When vacancy-assisted bismuth migration in hexagonal MoC in P$\bar{6}$m2 (replacing molybdenum, with a molybdenum-site vacancy as its partner) is calculated with PBEsol on r2SCAN geometries (remark: not checked against measurements; the host rearranges differently round the pair and the lone vacancy), the impurity–vacancy binding energy (positive if attractive) is 1.51 eV.